compound  space group  functional  remark  result
LaMgNi4  F-43m  DFT-r2SCAN  -  largest atomic moment 0.24 μB; magnetisation 0.10 T; size of the spin polarisation at Fermi level 58 %; lead of parallel spins over the best other order 6 meV per magnetic atom
tetragonal LaScGe  No. 139  r2SCAN+rVV10  -  largest atomic moment 0.26 μB; magnetisation 0.15 T; size of the spin polarisation at Fermi level 60 %
tetragonal TmScPt  No. 139  DFT-r2SCAN  4f moments left out; the magnetic order is undecided  largest atomic moment 0.12 μB; magnetisation 0.09 T; size of the spin polarisation at Fermi level 11 %; lead of parallel spins over the best other order 2.1 meV per magnetic atom
cubic Gd3AlN  No. 221  DFT-r2SCAN  -  largest atomic moment 7.00 μB; magnetisation 2.25 T; size of the spin polarisation at Fermi level 38 %; lead of parallel spins over the best other order 11 meV per magnetic atom
hexagonal CeAgSi  No. 189  DFT-r2SCAN  -  largest atomic moment 0.93 μB; magnetisation 0.00 T; size of the spin polarisation at Fermi level 0.0 %; lead of parallel spins over the best other order -24 meV per magnetic atom
trigonal LiUTe2  No. 164  r2SCAN+rVV10  the magnetic order is undecided  largest atomic moment 2.68 μB; magnetisation 0.30 T; size of the spin polarisation at Fermi level 100 %; lead of parallel spins over the best other order 3 meV per magnetic atom
rhombohedral Pd9B  No. 148  DFT-r2SCAN  the magnetic order is undecided  largest atomic moment 0.15 μB; magnetisation 0.05 T; size of the spin polarisation at Fermi level 21 %; lead of parallel spins over the best other order 1 meV per magnetic atom
Ca2Th3  P-3m1  r2SCAN+rVV10  the magnetic order is undecided  largest atomic moment 0.06 μB; magnetisation 0.02 T; size of the spin polarisation at Fermi level 4 %; lead of parallel spins over the best other order 0.8 meV per magnetic atom
monoclinic K2Co2O3  No. 5  r2SCAN+U  -  largest atomic moment 2.34 μB; magnetisation 0.00 T; lead of parallel spins over the best other order -107.6 meV per magnetic atom
NaNi3O6  C2/m  r2SCAN+U  the magnetic order is undecided  largest atomic moment 0.93 μB; magnetisation 0.10 T; lead of parallel spins over the best other order 0.0 meV per magnetic atom
trigonal CaHf4C3Bi2  No. 164  r2SCAN+rVV10  the magnetic order is undecided  largest atomic moment 0.39 μB; magnetisation 0.06 T; size of the spin polarisation at Fermi level 15 %; lead of parallel spins over the best other order 1.5 meV per magnetic atom
B-Gd2O3  -  DFT-r2SCAN  the magnetic order is undecided  largest atomic moment 6.85 μB; magnetisation 0.00 T; lead of parallel spins over the best other order -4 meV per magnetic atom
hexagonal Sr2MnFeO6  No. 187  r2SCAN+U  the magnetic order is undecided  largest atomic moment 3.50 μB; magnetisation 0.68 T; size of the spin polarisation at Fermi level 100 %; lead of parallel spins over the best other order 1 meV per magnetic atom
orthorhombic KCu2O4  No. 65  DFT-r2SCAN  -  largest atomic moment 0.16 μB; magnetisation 0.11 T; size of the spin polarisation at Fermi level 100 %; lead of parallel spins over the best other order 31.5 meV per magnetic atom
cubic Ce3ThN4  No. 221  DFT-r2SCAN  -  largest atomic moment 0.63 μB; magnetisation 0.20 T; size of the spin polarisation at Fermi level 38 %; lead of parallel spins over the best other order 5 meV per magnetic atom
AgCdSb2O7  R3m  DFT-r2SCAN  the magnetic order is undecided  largest atomic moment 0.59 μB; magnetisation 0.04 T; lead of parallel spins over the best other order -16 meV per magnetic atom
tetragonal CaCdN  No. 129  r2SCAN+rVV10  the magnetic order is undecided  largest atomic moment 0.10 μB; magnetisation 0.02 T; size of the spin polarisation at Fermi level 12 %; lead of parallel spins over the best other order 1 meV per magnetic atom
BaHo3Ir3  P4/nmm  DFT-r2SCAN  4f moments left out; the magnetic order is undecided  largest atomic moment 0.16 μB; magnetisation 0.02 T; size of the spin polarisation at Fermi level 17 %; lead of parallel spins over the best other order 2 meV per magnetic atom
monoclinic GdIBrCl  No. 12  r2SCAN+rVV10  the magnetic order is undecided  largest atomic moment 6.99 μB; magnetisation 0.69 T; lead of parallel spins over the best other order 0.0 meV per magnetic atom
tetragonal ThOsSi  No. 129  DFT-r2SCAN  -  largest atomic moment 0.06 μB; magnetisation 0.04 T; size of the spin polarisation at Fermi level 77 %; lead of parallel spins over the best other order 19 meV per magnetic atom
trigonal BiCuMnO6  No. 149  DFT-r2SCAN  -  largest atomic moment 2.40 μB; magnetisation 0.12 T; size of the spin polarisation at Fermi level 51 %; lead of parallel spins over the best other order -58 meV per magnetic atom
YTa5Ru4  P4/mmm  DFT-r2SCAN  the magnetic order is undecided  largest atomic moment 0.27 μB; magnetisation 0.07 T; size of the spin polarisation at Fermi level 3 %; lead of parallel spins over the best other order 0.0 meV per magnetic atom
monoclinic PaUAs4  No. 11  DFT-r2SCAN  -  largest atomic moment 1.97 μB; magnetisation 0.00 T; size of the spin polarisation at Fermi level 0.0 %; lead of parallel spins over the best other order -18 meV per magnetic atom
orthorhombic UAl4  No. 65  DFT-r2SCAN  -  largest atomic moment 2.27 μB; magnetisation 0.00 T; size of the spin polarisation at Fermi level 0.0 %; lead of parallel spins over the best other order -119 meV per magnetic atom